Computed values

When a neutral S vacancy defect (site 2 of 6) in TaW₂S₆ (#8) (27-atom simulation cell, with respect to the elemental phases) is calculated with optB88-vdW (remark: doubtful: it includes the strain energy of another functional's geometry), the defect formation energy is 3.3 eV. We ran LDA on a neutral Se interstitial in NaAuPbSe2 (P-1) (30-atom cell, from the pure elements) (remark: doubtful: it includes the strain energy of another functional's geometry) and found that its defect formation energy is 0.5 eV. When a neutral Zn interstitial in LaCo₂Zn₅ (#71) (32-atom simulation cell, with respect to the elemental phases) is calculated with PET-MAD-S 1.6 (machine-learned potential), the defect formation energy is 0.9 eV. When the neutral Li interstitial in Ba₃Hf₂MnO₉ (#164) (30-atom simulation cell, with respect to the elemental phases) is calculated with HSE06, the defect formation energy is -0.1 eV. We ran PET-OMat-S (machine-learned potential) on a neutral In vacancy in Zr4InSiC2 (P-6m2) (32-atom cell, from the pure elements) and found that its defect formation energy is 2.2 eV. We ran r²SCAN on a neutral Bi vacancy (site 3 of 3) in Ba5Bi3O (Fmmm) (36-atom cell, from the pure elements) and found that its defect formation energy is 2.0 eV. When a neutral C vacancy (next to 6 V) in TiVInC (P-3m1) (32-atom cell, from the pure elements) is calculated with PET-OMat-S (machine-learned potential), the defect formation energy is 2.9 eV. When a neutral Zr vacancy defect in Zr₃TiNb₃N₈ (#166) (30-atom simulation cell, with respect to the elemental phases) is calculated with r2SCAN+SOC (remark: doubtful: it includes the strain energy of another functional's geometry), the defect formation energy is 3.5 eV.